Calculated properties

Crystal	Symmetry	Case	Theory	Ionization potential (IP) [eV]
Mg2Sn2GeO8	C2/m	(100) surface, 5.0 Å film	LDA	7.14